Simulation summary

formula  symmetry  method  average volume per atom [Å³ per atom]
Zn₃CaSeTeS₂  Pmm2, No. 25  HSE06  25.5
SnZr₆Zn  P6̄m2, No. 187  MS-B86bl  21.5
InCdAsS  R3m, No. 160  PBEsol  26.5
Nb₂TiN₃  Cm, No. 8  PET-OMAD-S (machine-learned potential)  10.3